GeH₂(OH)-GeH₃ as a germanium cluster model, Ge-Ge bond oxidized by H₂O₂(aq) with HCl(aq), multi-step oxidation pathway, 3 extra explicit waters, 1 mol L⁻¹ pre-associated etchant
functional: LC-ωPBE-D3(BJ)/SMD//B3LYP-D4
remark: this method missed its lab check
ΔG_RC relative to isolated reactants (T = 25 °C): 14.1 kJ/mol
ΔG of the first intermediate (adduct) vs. separated reactants at 25 °C: 18.5 kJ/mol
Gibbs free energy of the second transition state (H transfer) relative to the separated reactants at 25 °C: 25.7 kJ/mol
ΔG(IM2) relative to isolated reactants (adduct, T = 25 °C): 22.0 kJ/mol
Gibbs energy of the third transition state relative to the separated reactants (2 Ge-O bonds form, Ge-Ge breaks and O-O breaks, 25 °C): 138.6 kJ/mol
relative Gibbs energy of the post-reaction complex (25 °C, separated reactants as zero): -371.2 kJ/mol

Pca2₁ Hf₀.₅Zr₀.₅O₂ with 12.5% Ta on cation sites and 6.25% N on anion sites, zero external stress, random alloy modelled by one Hf₁₄Zr₁₄Ta₄O₆₀N₄ SQS
functional: r2SCAN
remark: not checked against measurements
B_H: 216 GPa
Hill-averaged shear modulus: 113 GPa

amorphous In-Ga-Zn oxide (In:Ga:Zn = 2:1:2), In atom (bonded to 6 O; to 7 O without the defect; 3.52 Å from the defect) at interstitial H (charge -1; as H on metal; nearest metals Zn at 1.7 Å, Zn at 1.7 Å, In at 3.2 Å, In at 3.2 Å and Zn at 3.5 Å)
functional: LAK on r²SCAN geometries
remark: such values missed their lab check, which had only other elements; a learned potential made the glass; usually not the lowest form at this charge
¹¹⁵In nuclear quadrupole coupling constant (C_Q): -192 MHz

the aqueous cleavage of the B-O bond of B(OH)2-OSi(OH)3 (a cluster model of borosilicate glass) by water, no further explicit waters, etchant at 1 mol/L, direct path with no adduct
functional: ωB97M-V/C-PCM//B3LYP-D4
remark: this method missed its lab check
ΔG_RC relative to isolated reactants (T = 25 °C): 8.0 kJ/mol
Gibbs free energy of the TS relative to separated reactants, B-O formation with B-O cleavage and H transfer, at 25 °C: 151.7 kJ/mol
relative Gibbs energy of the post-reaction complex (25 °C, separated reactants as zero): 6.6 kJ/mol

amorphous multicomponent oxide with In, Ga and Zn cations in a mole ratio of 1:3:6, O atom (bonded to 1 Ga and 3 Zn at 1.89 to 2.33 Å), pristine, quenched model 7
functional: LAK on r²SCAN geometries
remark: such values missed their lab check; a learned potential made the glass
¹⁷O QCC (C_Q): 2.28 MHz

Nd(iPr-guan)3 molecular solid, C2/c molecular crystal with 4 formula units in the primitive unit cell
functional: rev-vdW-DF2
remark: this method missed its lab check on differences between like compounds; this functional's sublimation energies depend on the pseudopotentials
E_sub (no ZPE or thermal corrections): 152.6 kJ/mol
estimated sublimation enthalpy ΔH_sub at 298 K (static ΔE_sub − 2RT): 147.6 kJ/mol
negative of the intermolecular contribution to the lattice energy (−U_inter): 165.9 kJ/mol
monomer relaxation energy E(optimized) − E(crystal geometry): -13.3 kJ/mol

polar orthorhombic (Pca21) ZrO2 with Al on 6.25% of the cation sites, Si on 3.12% of the cation sites and compensating vacancies on 1.56% of the O sites, stress-free, one quasi-random Zr29Al2SiO63 cell, lowest unconstrained path found for polarization reversal in 32 formula units
functional: HSE06 on r²SCAN+rVV10 geometries
remark: the polar phase is strongly distorted
calculated E_g (at the transition state): 5.4 eV

amorphous In-Ga oxide (In:Ga = 3:1), O atom (bonded to 3 In; to 3 In and 1 Ga without the defect; 1.70 Å from the defect) at an O vacancy (charge +2; the missing O was bonded to 4 In; nearest metals In at 2.1 Å, In at 2.2 Å, In at 2.4 Å, In at 2.6 Å and In at 3.5 Å)
functional: r2SCAN
remark: such values missed their lab check; a learned potential made the glass; the structure isn't a minimum in HSE06
¹⁷O QCC (C_Q): 4.96 MHz
asymmetry η_Q of the quadrupole coupling tensor: 0.41

reaction cyclo[CCCHCHCHCH]* → cyclo[CCCCHCHCH]* + H* on Si-terminated tetragonal WSi2(112) precovered with 14.5 Si per nm², lateral cell area: 1.24 nm²
functional: optB88-vdW//rev-vdW-DF2
remark: the same calculation in rev-vdW-DF2 missed its lab check on clean surfaces' barriers; the surface itself rearranges; an adsorbed state may be short-lived; the barrier may be far too high, as the path may not begin at the reactant's lowest pose; the search may have missed a lower arrangement of the layer
barrier height from the adsorbed reactant to the transition state: 2.44 eV

V_O+H near the interface of the HfO₂/SiO₂/Si(001) stack, depth 0.1 Å into a-SiO₂ above interface 1, the upper Si(001) face
functional: r2SCAN
remark: one site in one model; a metastable level in HSE06; the same calculation in HSE06 missed its lab check
+1/0 CTL with respect to the VBM of Si: 0.63 eV
0/-1 CTL with respect to the VBM of Si: 0.54 eV

TS2 (aqueous Si–Ge cleavage by HF₂⁻, Si(GeH₃)(OH)₂-GeH₃ cluster model of SiGe), 6 further explicit waters, etchant at 1 mol/L, associative path; at this point: Si-Ge breaks
functional: B3LYP-D4/C-PCM
Si–Ge_LG distance (LG: leaving group): 3.024 Å
magnitude of the imaginary vibrational frequency: 106 1/cm

Si0.5Ge0.5(100)-(2×1), with one H on each dimer atom, etch step (*Ge)(*Si)GeF2 + HF(g) + H2O(g) → (*Ge)GeF3 + *SiH + H2O(g) (HF breaking the Ge-Si back bond, with H2O as the proton's relay; once the site has reacted with 1 HF), at the Ge that starts bonded to F at 1.75, F at 1.77, Si at 2.39 and Ge at 2.43 Å, whose 2.39 Å bond breaks, 1.22 nm² cell
functional: r²SCAN+rVV10
remark: one random arrangement of the alloy
lower-bound value of the transition structure's imaginary frequency: 902 1/cm

gas-phase dissociative electron attachment e⁻ + SnMe3(NiPr2) → SnMe2(NiPr2) + CH3⁻
functional: B2GP-PLYP-D3(BJ)//ωB97X-D3(BJ)
remark: not checked against measurements
thermochemical onset at 0 K: 2.80 eV

amorphous In-Zn mixed oxide with a molar In-to-Zn ratio of 2:1, O atom (bonded to 2 In and 1 Zn; 2.89 Å from the defect) at an O vacancy holding two H (charge +2; as one H on metal and a hydroxyl; the missing O was bonded to 4 In; nearest metals In at 1.9 Å, In at 2.4 Å, In at 2.5 Å, In at 2.9 Å and Zn at 3.5 Å)
functional: HSE06 on r²SCAN geometries
remark: such values missed their lab check; a learned potential made the glass
¹⁷O QCC (C_Q): 5.06 MHz

amorphous multicomponent oxide with In, Ga and Zn cations in a mole ratio of 5:1:6, In atom (bonded to 5 O; 3.51 Å from the defect) at an O vacancy holding one H (charge +1; as H on metal; the missing O was bonded to 3 In; nearest metals In at 2.1 Å, In at 2.3 Å, In at 2.5 Å, Zn at 3.4 Å and In at 3.5 Å)
functional: LAK on r²SCAN geometries
remark: such values missed their lab check, which had only other elements; a learned potential made the glass
¹¹⁵In nuclear quadrupole coupling constant (C_Q): -141 MHz

amorphous In-Ga mixed oxide with a molar In-to-Ga ratio of 1:1, O atom (bonded to 1 In and 2 Ga; 2.92 Å from the defect) at an O vacancy with one H 2.1 Å away (charge -1; as H on metal; the missing O was bonded to 1 In and 2 Ga; the metals nearest to the vacant site are Ga at 1.4 Å, In at 1.7 Å, Ga at 2.5 Å, Ga at 3.4 Å and Ga at 3.4 Å)
functional: HSE06 on r²SCAN geometries
remark: such values missed their lab check; a learned potential made the glass; the structure isn't a minimum in HSE06; metals trap two of the electrons, and in HSE06 such forms are almost never as stable as charge +1; the sign means little, as η is near 1
¹⁷O QCC (C_Q): 3.83 MHz

zinc-blende GaAs [F-43m], Sn on Ga's site next to a vacancy of Ga, in its lowest form at each charge
functional: DD-r²SCAN
P_min (q = -1, E_F at VBM), lowest principal value of the elastic dipole tensor P_ij (P > 0 for expansion): -5.5 eV
second-largest principal value of the elastic dipole tensor P_ij at q = -1 with the Fermi level at the valence band edge (positive sign for expansion): -0.1 eV
P_1 in the -1 charge state for E_F = E_v (elastic dipole principal values ordered P_1 ≥ P_2 ≥ P_3, positive for dilatation of the crystal): 0.8 eV

the aqueous equilibrium [Hf(OH)2(H2O)6]²⁺ + C9H7NO ⇌ [Hf(C9H6NO)(OH)(H2O)5]²⁺ + 2 H2O, ligand, in any protonation state: 8-hydroxyquinolinate
functional: ωB97M-V/C-PCM//B3LYP-D4 with no outer waters
remark: not checked against measurements, and ωB97M-V/SMD's mean absolute error on binding constants is 9.3 log units
decadic logarithm of K_eq at 25 °C: 8.9

Pd(100) with one Pd atom 1.9 Å below the surface replaced by Zr
functional: r²SCAN+rVV10 on rescaled rev-vdW-DF2 geometries
remark: the same calculation in rev-vdW-DF2 missed its lab check on pure metals
substitutional formation energy E_form (Zr supplied by solid zirconium, Pd removed to solid palladium): -4.38 eV
solute segregation energy (zero at the corresponding site 3.9 Å deep, negative where this site is more stable): -0.27 eV

hydroxylated monoclinic HfO2(-111), with 2.3 terminal OH and 2.3 bridging OH per nm², surface Hf atom (bonded to 6 O, and to N of the adsorbate; 1.8 Å below the adsorbate-free surface's top heavy atom; one of 2 alike) beside the adsorbed product of the step O-Zr(NMe2)3* + H2O → O-Zr(NMe2)2(OH)* + HNMe2 (earlier: Zr(NMe2)4 binds at O-H and loses NMe2 as HNMe2), coverage 0.76 per nm²
functional: HSE06 ΔSCF on r²SCAN+rVV10 geometries
remark: its lab check passed, but had no case like this; its calibration, in a metal, may not carry over; the product may have lower forms; less sure for a transition metal in a compound
Hf 4f7/2 binding energy (referenced to the vacuum level of the adsorbate-free surface, calibrated to one measured line): 21.33 eV

gallium vacancy near the interface of SiO₂ with the two polar faces of GaN, depth 5.9 Å in GaN, interface 1 = Ga-polar (0001) GaN meeting SiO₂, 4 N nearest neighbours
functional: HSE06
remark: one site in one model; this method missed its lab check
isotropic HFCC (14N) of the atom with the largest spin population, charge state 0: 12.3 MHz

monoclinic indium gallium zinc oxide [P2/m], N_O–N_O complex, Ga and Zn ordered in rows, charge +1, spin 1/2, on the O site with 2 Ga and 2 Zn at a mean 1.99 Å and the O site with 2 Ga and 2 Zn at a mean 1.99 Å, about C2h symmetry, nucleus: O with 1 Zn at 2.01 Å and 3 In at 2.17 to 2.20 Å, 3.44 Å from the atom with the most spin, mean of 4 alike
functional: DD-PBE0 on HSE06 geometries
¹⁷O hyperfine coupling (A_xx + A_yy + A_zz)/3: -2.06 MHz
anisotropic ¹⁷O hyperfine coupling constant b (A∥ = a + 2b): -0.79 MHz
eQV_zz/h at the ¹⁷O nucleus: -1.10 MHz
spin density integrated over the atom's Voronoi cell: 0.004 electrons

MgSiO₃ in non-crystalline form, reaction Mg-O + H2 → Mg-H + H-O of one molecule with one Mg-O bond, at one 2.01 Å bond chosen for a low-lying TS, where the attacked Mg has 4 O neighbors and the leaving O has 1 Si and 3 Mg, at 88°, 91° and 122° to the bond
functional: PBE0-D3(BJ) on r²SCAN+rVV10 geometries
remark: barely checked against measurements; a learned potential made the glass; other bonds change too; probably about 0.2 eV too low, to judge by coupled cluster on molecules; the search is unsure in glasses with a metal; includes a lasting rearrangement of the glass; a higher saddle may lie on the way
transition-state energy relative to the gas-phase molecule and pristine glass: 1.06 eV

a free-standing (100) film of 8 cation layers cut from rock salt (Fm-3m) GaN, 2×2 cell, with 2 H2O taken up on each face per 36 Å² cell
functional: r²SCAN+rVV10
remark: not checked against measurements; it may have no barrier to the lower form; only metastable
Δd_1,2/d_bulk (cation layers counted from the surface, average of both surfaces): 18.7 %
Δd_2,3/d_bulk (cation layers counted from the surface, average of both surfaces): -0.1 %
Δd_3,4/d_bulk (cation layers counted from the surface, average of both surfaces): -0.3 %
Δd_4,5/d_bulk (cation layers counted from the surface, average of both surfaces): 0.0 %

•N≡Ga2Al dangling bond with an added F, near the interface of Si₃N₄ on polar-face Al₀.₂₅Ga₀.₇₅N, at a depth of 1.1 Å in Al₀.₂₅Ga₀.₇₅N, measured from interface 2 between its N face (0001̄) and Si₃N₄
functional: HISS
remark: one site in one model; the site was built around H, so may be tight; a lower structure may be missing; the passivant doesn't stay bonded at the defect; the defect moves or rebonds away from this site; its depth differs with its charge; not checked against measurements
binding energy with respect to atomic F (positive = exothermic binding), q = -1 → -1: 3.00 eV
binding energy with respect to free atomic fluorine for a mid-gap Fermi level in Al₀.₂₅Ga₀.₇₅N (positive means favourable): 3.00 eV
fluorine binding energy referenced to the isolated atom in the n-type limit (Fermi energy at the CBM of Al₀.₂₅Ga₀.₇₅N, positive if favorable): 5.00 eV

β-Si₃N₄(0001) surface with 6.0 NH₂ and 6.0 NH groups per nm², etch step (*N)2(*NH)Si(NH2) + HF(g) + HF(g) → (*N)2(*NH)SiF + HF(g) + NH3(g) (HF replacing NH2, with a second HF as the proton's relay), A = 1.50 nm² per surface cell
functional: rev-vdW-DF2//r²SCAN+rVV10
remark: r2SCAN+rVV10 missed its lab check on barriers; a higher saddle may lie on the way; the saddle covers only a later part of the step
barrier height measured from the adsorbed state: 1.17 eV

trigonal divanadium nitride [P3̄1m], Zn_N, lowest of the nonequivalent sites, elemental-reference or zero-vacancy-energy bounds for the rich limits, equilibrium with other compounds disregarded
functional: optB86b-vdW on r²SCAN geometries
remark: not checked against measurements
solution energy of Zn under V-rich conditions, relative to bulk Zn: 3.90 eV
solution energy of Zn under N-rich conditions, relative to bulk Zn: 7.19 eV

clean In₀.₅Ga₀.₅As(110) surface, etch step NF3(g) → F (on 1 In) + NF2 (on 1 As) (NF3 breaking its N-F bond), 1.46 nm² slab model
functional: HSE06-D3(BJ)//r²SCAN+rVV10
remark: not checked against measurements; the alloy is an ordered stand-in
barrier height ΔE‡ above the adsorbed pre-reaction complex: 0.32 eV
transition-state energy minus the sum of the isolated reactant energies: 0.17 eV
backward barrier: 1.83 eV
overall activation energy (maximum energy increase from any state to any subsequent state): 0.32 eV

ferroelectric Pca2_1 ZrO₂(001) film sandwiched between Ag(111) electrodes under short-circuit conditions, t_FE = 8 cation layers, Ag (fcc) strained to the FE, abrupt interfaces, single domain, P referenced to Fm-3m fluorite
functional: PBEsol on r²SCAN+rVV10 geometries
remark: not checked against measurements; the electrode is strained by up to 5.3%
through-thickness electric field in the film (positive along P, negative against it): -0.3 MV/cm

tetragonal Ru₂Al₃ [I4/mmm], substrate-free layer, 0.71 nm thick, parallel to the (001) plane, 5 atomic layers, Al termination top and bottom, bulk-truncated d_12(Al–Ru) = 1.26 Å
functional: r2SCAN
remark: this method missed its lab check on elements' work functions
electron work function: 3.37 eV

Mg-substituted SrZrO₃ perovskite (1 Mg replacing Zr, 1 O vacancy, 8-f.u. cell), lowest-energy configuration found, zero stress, space group P1, pseudocubic axes with a ≤ b ≤ c
functional: PBEsol on r²SCAN+rVV10 geometries
remark: this method missed its lab check
a-axis high-frequency permittivity ε_∞: 4.49
bb component of the electronic dielectric tensor: 4.48
c-axis electronic dielectric constant: 4.49

cubic aluminium antimonide [F4̄3m], Li_Al
functional: HSE06
remark: spin-orbit coupling matters here, and is left out; may be too deep; a less sure level
(2-/1-) double acceptor level above the valence band: 0.59 eV
(2-/1-) double acceptor level below the conduction band: 1.17 eV